First-principles data

the study of doping limits (r2SCAN+rVV10, against HSE06's band edges) run on TiSnO4 [P-421m] finished: p-type doping limit above the valence-band top = 1.27 eV, n-type doping limit below the conduction-band bottom = -0.20 eV
the study of doping limits (r2SCAN, against HSE06's band edges) run on BaZn2O3 [Cmc21] finished: p-type doping limit above the valence-band top = 0.43 eV, n-type doping limit below the conduction-band bottom = 0.249 eV
the study of doping limits (r2SCAN+rVV10, against HSE06's band edges) run on Ca2ZnP2 [Cmc21] finished: p-type doping limit above the valence-band top = -0.10 eV, n-type doping limit below the conduction-band bottom = 0.091 eV
the study of doping limits (r2SCAN, against HSE06's band edges) run on rock-salt GaN [Fm-3m] finished: p-type doping limit above the valence-band top = 0.93 eV, n-type doping limit below the conduction-band bottom = -0.18 eV